Calculated properties

Crystal & Space group & System & Functional & Result \\
\hline
La2MnIr3Si4 & C222 & Al substituting for Si (site 3 of 3), 1 in 12 & r2SCAN meta-GGA & average DOS within approximately ±0.4 eV of the Fermi level 0.595 states/eV per atom; spin polarization near E$_F$ -1.66 %; total spin magnetic moment of the cell 8.987 μ_B; largest on-site spin moment 3.266 μ_B \\
AlB2-type scandium diboride & - & Na-on-Sc substitution, 1 out of 8 & HSE06 hybrid DFT & substitution energy 4.32 eV \\